Computed values

r²SCAN+rVV10 gives a neutral V(Fe) center in Ni3Fe2Ca (space group P6/mmm, No. 191) (36 atoms/cell) a near-Fermi-level density of states (DOS, window half-width ≈ 0.4 eV) of 0.522 states/eV per atom, a spin polarization ratio near the Fermi energy of -48.97 %, a cell spin magnetic moment of 41.58 Bohr magnetons and a largest local spin magnetic moment μ_spin of 3.040 Bohr magnetons.
r²SCAN+D3(BJ) predicts that Nb3TaTi4Te4 (space group I4mm, No. 107) has a near-Fermi-level density of states (DOS, window half-width ≈ 0.4 eV) of 0.688 states/eV per atom and an alloy formation enthalpy from the P4/nmm parent compounds TiNbTe and TiTaTe of -0.391 meV per atom.
DFT-PBEsol predicts that a neutral Te(Mo) center (site 3 of 3) in Mo3TaSe4Te4 (space group Cm, No. 8) (24 atoms/cell) has a near-Fermi-level density of states (DOS, window half-width ≈ 0.4 eV) of 0.246 states/eV per atom.
DFT-PBEsol gives S substituting for P in Ag2PO4 (space group Fddd) (1 in 6) a near-Fermi-level density of states (DOS, window half-width ≈ 0.4 eV) of 0.336 states/eV per atom.
SCAN+rVV10 gives a neutral Vac(C) center (next to 6 Ti) in VTi3C2P2 (space group P3m1, No. 156) (32 atoms/cell) a near-Fermi-level density of states (DOS, window half-width ≈ 0.4 eV) of 0.441 states/eV per atom.
WC gives a Ba(La) center in Cu2La2O5 (space group P4_2/m, No. 84) (1/8 substitution) a near-Fermi-level density of states (DOS, window half-width ≈ 0.4 eV) of 0.374 states/eV per atom.
DFT (LDA) gives a neutral V(Ir) center in Ga5IrU (space group P4/mmm, No. 123) (28 atoms/cell) (remark: doubtful: the cells may be in different spin or electronic states, so their differences needn't come from the stated change) a near-Fermi-level density of states (DOS, window half-width ≈ 0.4 eV) of 0.830 states/eV per atom and a cell spin magnetic moment of 0.221 Bohr magnetons.
r²SCAN+rVV10 predicts that AlRu6Nb2Ti3 (space group Pmm2, No. 25) (remark: doubtful: the average over energy may be far from the value at the Fermi level itself, and can even change the other way) has a near-Fermi-level density of states (DOS, window half-width ≈ 0.4 eV) of 0.445 states/eV per atom.
HSE06+D3(BJ) gives Pt3NiSe8 (space group R-3m) a near-Fermi-level density of states (DOS, window half-width ≈ 0.4 eV) of 0.120 states/eV per atom.
DFT (LDA) predicts that NiPtBi3 (space group P21/m) has a near-Fermi-level density of states (DOS, window half-width ≈ 0.4 eV) of 0.530 states/eV per atom.
DFT (LDA) gives PdIrLa2 (space group Fm-3m, No. 225) a near-Fermi-level density of states (DOS, window half-width ≈ 0.4 eV) of 0.610 states/eV per atom.
HISS predicts that a Ta(Sc) center in Al2Ni2Sc (space group P4/nmm, No. 129) (1/8 substitution) has a near-Fermi-level density of states (DOS, window half-width ≈ 0.4 eV) of 0.440 states/eV per atom.